Computed values

## YPdCd2 in Cmcm, #63
DFT-r2SCAN results
modulus of elasticity in shear: 30 GPa
modulus of elasticity in tension: 80 GPa